Ga3Al3N5P [Pmm2, No. 25], -1% strain applied along the [010] axis | r2SCAN (remark: doubtful: the average over energy may be far from the value at the Fermi level itself, and can even change the other way) | density of states within about 0.4 eV of the Fermi level: 0.032 states/eV per atom
Ta2MnAu9 [P4/mmm, No. 123] | r²SCAN+SOC | density of states within about 0.4 eV of the Fermi level: 0.922 states/eV per atom | largest spin moment on one atom: 4.336 μB | largest orbital moment on one atom, in size: 0.020 μB